Simulation summary

We ran PBEsol on ordered Ga0.4Al0.6P [Cm] (remark: without LO-TO splitting) and found that its ω_max(Γ) is 441 cm⁻¹.